With HSE06, we obtain for a nearest-neighbor Ti_Hf–P_Si pair in hafnium silicate (HfSiO4) in I41/amd, No. 141 (charge 0, spin 1/2, about C2v symmetry, nucleus: O with 1 P at 1.52 Å, 1 Hf at 2.16 Å and 1 Ti at 2.62 Å, 2.62 Å from the atom with the most spin, mean of 2 alike) a smallest-magnitude principal value of the ¹⁷O hyperfine tensor of -11.0 MHz, an oxygen-17 hyperfine interaction tensor eigenvalue with the middle absolute value of -11.0 MHz, a largest-magnitude principal value of the ¹⁷O hyperfine tensor of -15.0 MHz and a core-polarization contribution to the ¹⁷O isotropic hyperfine coupling constant of 0.45 MHz.

With HSE06 (partly with r2SCAN force constants) + T-matrix and Boltzmann transport, we obtain for C_O in tetragonal germanium dioxide (orientation-averaged, net charge -1 e, 1 unpaired e⁻, free-carrier scattering not included) (remark: the same calculation in r2SCAN missed its lab check on dopants that give free carriers; the defect's scattering is probably a little low; leaves out scattering by the defect's spin or reorientation) a defect concentration for a 10% reduction in lattice thermal conductivity at 300 K of 1.3e+20 cm⁻³.

Calculations on a Zn atom (bonded to 4 O; 3.23 Å from the defect) at an O vacancy holding one H (charge -1; as H on metal; the missing O was bonded to 1 In and 2 Zn; nearest metals Zn at 1.2 Å, In at 1.8 Å, Zn at 2.0 Å, Zn at 3.2 Å and Zn at 3.3 Å) in a-In–Ga–Zn–O with cation ratio In:Ga:Zn = 2:1:3 with r2SCAN (remark: such values missed their lab check; a learned potential made the glass; it may ionize in a larger cell; metals trap two of the electrons, and in HSE06 such forms are almost never as stable as charge +1; the sign means little, as η is near 1) yield a ⁶⁷Zn quadrupole coupling constant (C_Q) of 10.7 MHz and an electric-field-gradient (EFG) asymmetry η of 0.90.

Calculations on the gas-phase ion-pair formation e⁻ + SbCl2(OtBu) → SbCl(OtBu)⁺ + Cl⁻ + e⁻ with B2GP-PLYP-D3(BJ)//ωB97X-D3(BJ) (remark: not checked against measurements) yield a thermodynamic threshold energy at 0 K of 7.23 eV.

Calculations on an O atom (bonded to 1 In and 3 Ga; 2.51 Å from the defect) at an O vacancy (charge +2; the missing O was bonded to 2 In and 2 Ga; nearest metals In at 2.0 Å, Ga at 2.3 Å, Ga at 2.4 Å, In at 2.5 Å and In at 3.5 Å) in a-InGaO (In:Ga = 1:2) with r2SCAN (remark: not checked against measurements; a learned potential made the glass; without the cell's charged background, about 0.2 eV higher per unit of positive charge; with the core hole its sign may differ) yield an initial-state O 1s core-level binding energy shift relative to the O average in the defect-free film of 0.74 eV and an initial-state O 1s core-level binding energy shift relative to the same atom in the defect-free structure of 0.45 eV.

Calculations on an In atom (bonded to 5 O; 2.78 Å from the defect) at interstitial H (charge -1; as H on metal; nearest metals Zn at 1.6 Å, Zn at 1.7 Å, In at 2.8 Å, Zn at 2.8 Å and Zn at 3.3 Å) in a-InZnO (In:Zn = 1:2) with LAK on r2SCAN geometries (remark: such values missed their lab check, which had only other elements; a learned potential made the glass; usually not the lowest form at this charge) yield a ¹¹⁵In NQCC (C_Q) of 265 MHz.

With RPBE ΔSCF on r2SCAN+rVV10 geometries, we obtain for a Pt atom (bonded to 4 C, and to 2 Ru and Al of the surface) of intact adsorbed Pt(MeCp)Me3 on bare RuAl (110) substrate (surface coverage 1.00 nm⁻²) (remark: its lab check passed, but had no case like this; partly dissociated, with a bond stretched by over 18%; its calibration, in a metal, may not carry over; at best metastable, as a reacted form is lower; less sure for a transition metal in a compound) a Pt 4f7/2 core-level binding energy relative to EF (calibrated against one experimental peak) of 72.26 eV.

With LAK on r2SCAN geometries, we obtain for an O atom (bonded to 1 Ga and 4 Zn; to 1 Ga and 3 Zn without the defect; 3.38 Å from the defect) at interstitial H (charge +1; as a hydroxyl; nearest metals Ga at 2.5 Å, Zn at 2.5 Å, Zn at 2.8 Å, Ga at 3.0 Å and Zn at 3.3 Å) in a-GaZnO (Ga:Zn = 1:2) (remark: such values missed their lab check; a learned potential made the glass; includes a lasting rearrangement of the glass) a ¹⁷O NMR quadrupolar coupling parameter C_Q of -1.31 MHz.

Calculations on an O atom (bonded to 2 In, 1 Ga and 1 Zn; 2.52 Å from the defect) at interstitial H (charge -1; as H on metal; nearest metals Ga at 1.9 Å, Ga at 2.0 Å, In at 2.0 Å, Zn at 2.6 Å and In at 3.3 Å) in amorphous In-Ga-Zn oxide (In:Ga:Zn = 2:3:1) with LAK on r2SCAN geometries (remark: such values missed their lab check; a learned potential made the glass; usually not the lowest form at this charge) yield a ¹⁷O NMR quadrupolar coupling parameter C_Q of -1.62 MHz.

With harmonic transition-state theory on rev-vdW-DF2, we obtain for the reaction Si2Cl6* → SiCl2SiCl3* + Cl* on Si-terminated NiSi2(111) precovered with 15.6 Si per nm² (1.15 nm² cell) (remark: this method missed its lab check on clean surfaces' barriers; may be too fast, as any rise to the separated fragments isn't counted) a log10(kf/s⁻¹) at 200 °C of 6.5, a log10(kf/s⁻¹) at 300 °C of 7.5, a log10(kf/s⁻¹) at 400 °C of 8.2 and a common logarithm of the reaction probability per molecule striking the surface from the gas at 300 °C of -6.0.

Calculations on Se-Ga-Ga-Te-Te-Ga-Ga-Se (bottom to top) Ga2SeTe bilayer of GaSe-type layers in AbbA BccB stacking (anion positions in capital letters, lowest atomic plane first) with rev-vdW-DF2 (remark: not checked against measurements; sensitive to the choice of valence shells) yield a distance from the top atomic plane of the lower layer to the bottom atomic plane of the upper layer of 3.464 Å.

With HSE06 on r2SCAN geometries, we obtain for an In atom (neighbours O at 2.15, 2.19, 2.20, 2.24 and 2.28 Å; H at 1.91 Å; nearest metal Zn at 3.14 Å; 1.91 Å from the defect) at an O vacancy holding two H (charge +2; as one H on metal and a hydroxyl; the missing O was bonded to 3 In; nearest metals In at 1.9 Å, In at 2.3 Å, In at 2.7 Å, Zn at 3.3 Å and Zn at 3.4 Å) in a-InZnO (In:Zn = 1:1) (remark: such values missed their lab check, which had only other elements; a learned potential made the glass; includes a lasting rearrangement of the glass; the sign means little, as η is near 1) a ¹¹⁵In NQCC (C_Q) of 135 MHz and an electric-field-gradient (EFG) asymmetry η of 0.99.

Calculations on zinc oxide (ZnO) in P63mc, No. 186 (B4 structure, shear plane (0001), shear direction [1-100], other stresses relaxed to a constant 2 GPa hydrostatic tension, stress and strain as increments from the hydrostatic state) with r2SCAN yield a strain perpendicular to the slip plane at a shear strain of 36.8% of 0.3 % and a strain perpendicular to the slip plane at a shear strain of 38.5% of 0.4 %.

Calculations on an O atom (bonded to 1 In and 2 Ga; 2.98 Å from the defect) at an O vacancy (charge +2; the missing O was bonded to 2 In, 1 Ga and 1 Zn; nearest metals Ga at 2.1 Å, In at 2.3 Å, Zn at 2.6 Å, In at 3.1 Å and Zn at 3.3 Å) in a-In–Ga–Zn–O with cation ratio In:Ga:Zn = 1:2:1 with LAK on r2SCAN geometries (remark: such values missed their lab check; a learned potential made the glass) yield a ¹⁷O NMR quadrupolar coupling parameter C_Q of 5.24 MHz.

Calculations on HfCp2Cl2 adsorbed on hydroxylated monoclinic ZrO2(-111), with 4.5 bridging OH per nm² (adsorbed as the whole molecule, 0.75 per square nanometre) with r2SCAN+rVV10 (remark: partly dissociated, with a bond stretched by over 18%; at best metastable, as a reacted form is lower in r2SCAN+rVV10; a bond of the surface opens) yield a shortest donor-H-to-acceptor distance in O-H···Cl hydrogen bonds from the surface of 2.59 Å, a largest adsorption-induced change in Hf-C bond length of 1.823 Å, a largest adsorption-induced change in Hf-Cl bond length of 0.227 Å and a largest Δd(C-C) on adsorption of 0.053 Å.

Calculations on the ligand transfer O* + Hacac → O-H* + acac*, which hands acac to a top Ni atom (originally bonded to 5 O) on adsorbate-free NiO(100) (1.38 nm² surface cell) with RPBE//r2SCAN+rVV10 (remark: not checked against measurements) yield an adsorption energy before reaction (negative if bound) of 0.33 eV and a reaction energy from the separated reactants to the product of 0.67 eV.